At the HISS + one-dimensional multiphonon theory with HSE06 coupling level, O_i in alpha-Al2O3 (net magnetization 1 μB (q = -1), 0 μB (q = -2)) (remark: one charge is never the lowest (negative U); from an extrapolated curve; other routes probably dominate; depends on where the coupling is taken; such values missed their lab check badly, and real capture can be far faster) shows a direct non-radiative multiphonon capture cross-section for holes at 300 K, defect initially in charge state -2 of 2.8e-15 cm². At the r²SCAN + one-dimensional multiphonon theory with HSE06 coupling level, Br_O in m-HfO2 (O sublattice position coordinated by 3 Hf atoms, mean separation 2.08 Å, total spin magnetization 0 μB (charge state +1), 1 μB (charge state 0)) (remark: from an extrapolated curve; near or past the s-wave limit, so it only shows fast capture; such values missed their lab check badly, and real capture can be far faster) shows an electron-capture cross section of the +1 charge state at 300 K, direct multiphonon process of 1.1e-13 cm². According to DD-r²SCAN + one-dimensional multiphonon theory with HSE06 coupling, Zn_Si in sinoite (Si2N2O) (spin state with total moment 3 μB for defect charge +1 and 2 μB for defect charge 0, metastable form of the defect at charge 0) (remark: the spin is unsure; from an extrapolated curve; near or past the s-wave limit, so it only shows fast capture; such values missed their lab check badly, and real capture can be far faster) has a direct non-radiative multiphonon capture cross-section for holes at 300 K, defect initially in charge state 0 of 1.2e-14 cm². According to HSE06 + one-dimensional multiphonon theory, Ni on Ge's site in diamond-cubic Ge in Fd-3m (net spin 1 μB at charge -1 and 2 μB at charge -2) (remark: the spin is unsure; other routes probably dominate; such values missed their lab check badly, and real capture can be far faster) has an electron-capture cross section of the -1 charge state at 300 K, direct multiphonon process of 7.2e-23 cm², an electron-capture cross section of the -1 charge state at 450 K, direct multiphonon process of 3.6e-21 cm², an electron capture coefficient C_n at 300 K by direct multiphonon capture, initial charge state -1 of 1.8e-15 cm³/s and an apparent activation energy for thermally activated electron capture, from σ_n(T) near 300 K, capture at charge -1 of 0.28 eV.